First-principles data

wurtzite AlN with Li replacing Al at the 180° domain wall on (10-10), IDB* (zigzag) domain wall, total defect charge q = -2, one per 185 Å² of wall area
functional: r2SCAN+rVV10
shortest Li bond length at the most stable site at the domain wall: 1.98 Å
QTAIM (Bader) net charge of Li at its lowest-energy position at the domain wall: 0.87 e
min. Li bond length (preferred domain): 2.02 Å
Bader charge on Li in the energetically favored domain: 0.87 e